First-principles data

| formula | case | functional | remark | thermochemical threshold energy at 0 K [eV] |
|---|---|---|---|---|
| gas-phase dissociative ionization e⁻ + GaBr3(py) → GaBr3⁺ + pyridine + 2 e⁻ | py: pyridine | PBE0-D3(BJ)//ωB97X-D3(BJ) | not checked against measurements | 11.62 |
| gas-phase electron-impact dissociative ionization e + BH₂(PH₃) → BH(PH₃)⁺ + H + 2e | - | ωB97M-V//ωB97X-D3(BJ) | not checked against measurements | 11.22 |
| gas-phase dissociative ionization e⁻ + TeHMe → TeH⁺ + CH3 + 2 e⁻ | - | B2GP-PLYP-D3(BJ)//ωB97X-D3(BJ) | not checked against measurements | 11.12 |
| the gas-phase dissociative ionization e⁻ + Ti(SiH3)4 → Ti(SiH3)3 + SiH3⁺ + 2 e⁻ | - | CCSD(T)//ωB97X-D3(BJ) | not checked against measurements | 9.97 |
| appearance of F⁺ from gaseous CHFClBr under electron impact (co-products: CHClBr + 2 e⁻) | - | CCSD(T)//ωB97X-D3(BJ) | - | 21.92 |
| the gas-phase dissociative ionization e⁻ + AsFCl2 → AsCl2 + F⁺ + 2 e⁻ | - | r2SCAN-D4//ωB97X-D3(BJ) | not checked against measurements | 22.03 |
| the gas-phase ion-pair formation e⁻ + GeF(OH) → Ge(OH)⁺ + F⁻ + e⁻ | - | r2SCAN-D4//ωB97X-D3(BJ) | not checked against measurements | 9.35 |
| capture of a free electron by vapor-phase FeI₂(CO)₂ with dissociation to FeI₂(CO)⁻ + CO | - | B2GP-PLYP-D3(BJ)//ωB97X-D3(BJ) | not checked against measurements; a ground state's spin is unsure; spin-contaminated | -2.43 |
| the gas-phase dissociative electron attachment e⁻ + Nb(NtBu)(NEt2)2 → Nb(NtBu)(NEt2) + NEt2⁻ | - | B2GP-PLYP-D3(BJ)//ωB97X-D3(BJ) | not checked against measurements; a ground state's spin is unsure | 3.42 |
| gas-phase dissociative electron attachment e⁻ + InH2(NMe2) → InH(NMe2) + H⁻ | - | B2GP-PLYP-D3(BJ)//ωB97X-D3(BJ) | not checked against measurements | 2.46 |
| appearance of H⁺ from gaseous RhH(PF₃)₂ under electron impact (co-products: Rh(PF₃)₂ + 2 e⁻) | - | r2SCAN-D4//ωB97X-D3(BJ) | not checked against measurements | 16.36 |
| gas-phase electron-impact dissociative ionization e + CH₂FCl → CH₂F⁺ + Cl + 2e | - | PBE0-D3(BJ)//ωB97X-D3(BJ) | - | 12.72 |